Computed values

According to DFT (r2SCAN), Ga₇Zn₂Mg₂ [C2/m, No. 12] has a product of resistivity and electron mean free path along the least favourable axis of 16.1 ×10⁻¹⁶ Ω m².
At the r2SCAN + spin-orbit coupling level, SnWO4 [P2/c] shows a spin splitting ΔEVB of 0.00 meV, a valence-band spin-splitting coefficient α of 0.00 eV Å, a conduction-electron spin splitting of 0.00 meV and a spin-splitting coefficient α for conduction electrons of 0.00 eV Å.
At the DFT (r2SCAN) level, SnAu₃Ba₃ [C2/m, No. 12] shows a nearest-neighbour bond length d(Au–Sn) of 2.76 Å, a nearest-neighbour spacing d(Au–Au) of 3.00 Å and a nearest-neighbour bond length d(Ba–Au) of 3.34 Å.
At the DFT (r2SCAN) level, Ta3VB8 [P6/mmm] shows a L* of 86, a CIE 1976 a* coordinate of 0.00, a CIELAB b* of 7 and a colour coordinate C* (CIELAB) of 7.